Calculated properties

| Compound | Symmetry | Functional | Result |
|---|---|---|---|
| Mg₃Y₃CuSi₂ | P6̄2m | PET-OMAD-S (machine-learned potential) | Hill-averaged shear modulus G_H 48.07 GPa; VRH Young's modulus 116.5 GPa; elastic stiffness c11 122.3 GPa; elastic stiffness c12 24.20 GPa; elastic stiffness c13 52.50 GPa; elastic stiffness c33 104.2 GPa |
| Hf₃Zr₅Au₈In₄ | Amm2 | MACE-MPA-0 (machine-learned potential) | Hill-averaged shear modulus G_H 41.24 GPa; VRH Young's modulus 111.5 GPa; highest zone-center phonon frequency of the computed cell 186.2 cm⁻¹; ΔH_mix relative to Hf₂Au₂In (P42/mnm) and Zr₂Au₂In (P42/mnm) -0.968 meV per atom; Poisson's ratio ν_H in the Hill approximation 0.352; longitudinal wave velocity of the polycrystalline aggregate 3.858 km s⁻¹ |